| Formula | System | Functional | Remark | Core-level Hf 4f7/2 binding-energy shift (relative to the substrate's own line) [eV] |
|---|---|---|---|---|
| monoclinic HfO2(-111) fluorinated to 18.3 F atoms/nm² | surface Hf atom (bonded to 3 O and 4 F, and to F of the adsorbate; 2.2 Å below the adsorbate-free surface's top heavy atom) beside intact adsorbed SiF4, coverage = 0.76/nm2 | PBEsol ΔSCF on r2SCAN+rVV10 geometries | its lab check passed, but had no case like this; the surface is metastable, as it has a lower form; less sure for a transition metal in a compound | 1.05 |